Calculated properties

compound & symmetry & case & functional & result \\
\hline
TiGeO4 & I-4m2, #119 & - & r2SCAN & ε∞ 4.86; phonon contribution to the static permittivity 11.5; index of refraction (n) 2.20; linear birefringence 0.024; sub-bandgap reflectance 0.141; electronic polarisability 8.84 Å³ per formula unit \\
D022 NbAl3 & - & at 600 K & r2SCAN & median free path of the heat carriers 17 nm; median group speed of heat-conducting phonon modes 3.9 km s⁻¹; median τ of heat-carrying phonons 4.6 ps \\